DFT results

MVS run on Fe3Cu (space group P63/mmc) finished: average DOS within approximately ±0.2 eV of the Fermi level = 1.037 states/eV per atom, spin polarisation near the Fermi level = -74.37 %, largest local magnetic moment (spin contribution) = 2.900 μ_B
BEEF-vdW run on RuPt (space group Pmma) finished: average DOS within approximately ±0.2 eV of the Fermi level = 1.712 states/eV per atom, average band velocity magnitude at E_F = 2.813 10⁵ m/s
r2SCAN+D3(BJ) run on ZrTiAg (space group I4mm), +1% uniaxial strain along [100] finished: average DOS within approximately ±0.2 eV of the Fermi level = 0.572 states/eV per atom, average band velocity magnitude at E_F = 3.621 10⁵ m/s, E_strain = 0.633 meV per atom, uniaxial stress (tension positive) = 1.084 GPa
r2SCAN+SOC run on Pd3Si2 (space group R-3m) finished: average DOS within approximately ±0.2 eV of the Fermi level = 0.426 states/eV per atom
GGA-PBEsol run on TaRu2Ti (space group Fm-3m) finished: average DOS within approximately ±0.2 eV of the Fermi level = 0.984 states/eV per atom, average band velocity magnitude at E_F = 3.285 10⁵ m/s, Voigt–Reuss–Hill shear modulus = 80.49 GPa, isotropic Young's modulus in the Voigt–Reuss–Hill (VRH) scheme = 218.5 GPa, elastic modulus C11 = 340.6 GPa, elastic modulus C12 = 212.8 GPa
SG4 run on ordered InAs0.2Sb0.8 (space group R3m) finished: average DOS within approximately ±0.2 eV of the Fermi level = 0.049 states/eV per atom
GGA-PBEsol run on ZrAuAl2 (space group P4/mmm), on the lattice of ZrAuGa2 finished: average DOS within approximately ±0.2 eV of the Fermi level = 0.398 states/eV per atom, average band velocity magnitude at E_F = 6.048 10⁵ m/s, direction-averaged Drude plasma frequency = 5.082 eV, Drude plasma frequency for light polarized in the basal plane = 4.878 eV, free-carrier plasma energy in the c direction = 5.467 eV, ⟨ρλ⟩ (orientational average) = 12.86 10⁻¹⁶ Ω m²
r2SCAN+SOC run on Rh5Pb3 (space group Cmmm) finished: average DOS within approximately ±0.2 eV of the Fermi level = 0.604 states/eV per atom
optPBE-vdW run on Zr3Se4Te2 (space group P3m1) finished: average DOS within approximately ±0.2 eV of the Fermi level = 0.224 states/eV per atom
MGGAC run on WMn2 (space group Fd-3m) finished: average DOS within approximately ±0.2 eV of the Fermi level = 1.103 states/eV per atom
mBEEF run on BaLaCoO4 (space group I4mm) finished: average DOS within approximately ±0.2 eV of the Fermi level = 0.363 states/eV per atom, spin polarisation near the Fermi level = -50.06 %, largest local magnetic moment (spin contribution) = 2.283 μ_B
HSE run on rocksalt zinc telluride finished: average DOS within approximately ±0.2 eV of the Fermi level = 0.388 states/eV per atom, average band velocity magnitude at E_F = 6.329 10⁵ m/s